Simulation summary

Calculations on VMnPt4Al2 in P4mm (+1.5% [100]/[001] shear strain) with r²SCAN yield a density of states within about 0.4 eV of the Fermi level of 0.386 states/eV per atom and a largest spin moment on one atom of 3.912 μB.
Calculations on beta-BaCu2S2 (uniaxial strain ε = +1.5% along [110]) with vdW-DF-cx (remark: without LO-TO splitting) yield a highest zone-center phonon of 295 cm-1.